Calculated properties

## first transition state in the aqueous cleavage of the B-N bond of B(NH2)(OH)-NHB(NH2)2 (a cluster model of boron nitride) by HF, 3 further explicit waters, etchant at 1 mol/L, associative path; at this point: B-F forms
ωB97M-V/SMD//B3LYP-D4 results
B-N Wiberg bond order (bond to the leaving group): 1.08
intrinsic atomic orbital charge on the central B: 0.85 e
intrinsic atomic orbital charge on the leaving N: -0.84 e
B-F Wiberg bond order (forming bond): 0.15